Calculated properties

[LDA] Li3Cr2Zn3 (P4mm): density of states within about 0.2 eV of the Fermi level = 0.543 states/eV per atom, spin polarisation near the Fermi level = -18.05 %, largest spin moment on one atom = 3.784 μB
[GGA-PBE] 2H-Au: density of states within about 0.2 eV of the Fermi level = 0.312 states/eV per atom, mean Fermi velocity = 12.82 10⁵ m/s, shear modulus (Hill average) = 23.84 GPa, Young's modulus (Hill average) = 67.58 GPa, energy relative to the fcc structure = 9.44 meV/atom, Poisson's ratio (Hill average) = 0.417; vs measured: Au (fcc, Fm-3m): shear modulus = 28.5 GPa, Young's modulus = 80 GPa (293 K), Poisson's ratio = 0.44
[GGA-PBEsol] Hg2TeS (R-3m), on the lattice of Ga2TeS: density of states within about 0.2 eV of the Fermi level = 0.488 states/eV per atom, mean Fermi velocity = 6.857 10⁵ m/s
[GGA-PBE] Ru-Ni-Sn compound RuNi3Sn4 (R3): density of states within about 0.2 eV of the Fermi level = 0.494 states/eV per atom
[GGA-PBEsol] δ′-NbN (P6_3/mmc), -1% biaxial strain parallel to (0001): density of states within about 0.2 eV of the Fermi level = 0.190 states/eV per atom, mean Fermi velocity = 4.677 10⁵ m/s, energy relative to the unstrained cell = 5.152 meV/atom, mean in-plane stress, positive in tension = -7.727 GPa
[GGA-PBE] zinc gallium lead oxide (ZnGa2PbO6) (P-6m2) (remark: doubtful): density of states within about 0.2 eV of the Fermi level = 0.190 states/eV per atom
[LDA] NiSi (Pmmn): density of states within about 0.2 eV of the Fermi level = 0.267 states/eV per atom, mean Fermi velocity = 5.990 10⁵ m/s
[GGA-PBEsol] ordered TiSi0.75Ge0.25 (Fmmm), [001] axis strained uniaxially by +1.2%: density of states within about 0.2 eV of the Fermi level = 0.597 states/eV per atom, energy relative to the unstrained cell = 0.569 meV/atom, uniaxial stress, positive in tension = 1.166 GPa
[LAK] molybdenum niobium nitride (Mo2NbN3) (P-6): density of states within about 0.2 eV of the Fermi level = 0.783 states/eV per atom
[LDA] barium strontium ruthenium oxide (BaSrRu2O6) (Imm2), -2% biaxial strain parallel to (001) (remark: doubtful): density of states within about 0.2 eV of the Fermi level = 0.841 states/eV per atom, energy relative to the unstrained cell = 9.358 meV/atom
[MS2] PbBi (Fm-3m) (remark: doubtful: the k-mesh, or the interpolation on it, may be too coarse): density of states within about 0.2 eV of the Fermi level = 0.663 states/eV per atom, mean Fermi velocity = 13.42 10⁵ m/s
[LDA] MnFePtCo (P4mm): density of states within about 0.2 eV of the Fermi level = 0.764 states/eV per atom, mean Fermi velocity = 2.961 10⁵ m/s, spin polarisation near the Fermi level = -52.47 %, largest spin moment on one atom = 3.336 μB
[GGA-PBEsol] ruthenium cobalt platinum silicide (RuCoPtSi6) (Imm2): density of states within about 0.2 eV of the Fermi level = 0.213 states/eV per atom
[LDA] zirconium titanium vanadium silicide (ZrTi2VSi4) (Pmmm), 3 GPa: density of states within about 0.2 eV of the Fermi level = 0.574 states/eV per atom
[GGA-PBEsol] titanium niobium molybdenum carbide (TiNb2MoC2) (Cm): density of states within about 0.2 eV of the Fermi level = 0.514 states/eV per atom
[GGA-PBEsol] TaSe2, sheet: density of states within about 0.2 eV of the Fermi level = 0.790 states/eV per atom
[PBE+SOC] Zr-Cu-Ag compound ZrCu2Ag (Fm-3m): density of states within about 0.2 eV of the Fermi level = 0.757 states/eV per atom, mean Fermi velocity = 3.967 10⁵ m/s
[r²SCAN] Ni-Cu-Al compound NiCuAl2 (P4/mmm), +3.6% biaxial (001) strain at constant perpendicular cell length: density of states within about 0.2 eV of the Fermi level = 0.252 states/eV per atom, mean Fermi velocity = 8.892 10⁵ m/s
[PBE+D3(BJ)] copper gallium oxide (CuGaO2) (I4mm): density of states within about 0.2 eV of the Fermi level = 0.498 states/eV per atom, mean Fermi velocity = 3.548 10⁵ m/s
[MS2] Ti4CN3 (C2/m), +2.25% biaxial strain parallel to (001): density of states within about 0.2 eV of the Fermi level = 0.372 states/eV per atom
[LDA (VWN)] Ag-Cu-Sn compound AgCu2Sn (Fm-3m): density of states within about 0.2 eV of the Fermi level = 0.227 states/eV per atom, mean Fermi velocity = 11.53 10⁵ m/s
[LDA (VWN)] fluorite-type PtAl2: density of states within about 0.2 eV of the Fermi level = 0.394 states/eV per atom, mean Fermi velocity = 9.928 10⁵ m/s
[LDA] NbAs (Fm-3m): density of states within about 0.2 eV of the Fermi level = 0.856 states/eV per atom, mean Fermi velocity = 5.447 10⁵ m/s
[r2SCAN+rVV10] TaNbAsP (Imm2), +1.5% biaxial strain in the (001) plane (remark: doubtful: the average over energy may be far from the value at the Fermi level itself, and can even change the other way): density of states within about 0.2 eV of the Fermi level = 0.157 states/eV per atom